DFT results

1. Na2SnGeTe4 [Fmm2]: HSE06 hybrid DFT calculated E_g 0.90 eV
2. potassium aluminum sulfide (KAlS2) [I-42d]: HSE06 hybrid DFT calculated E_g 4.82 eV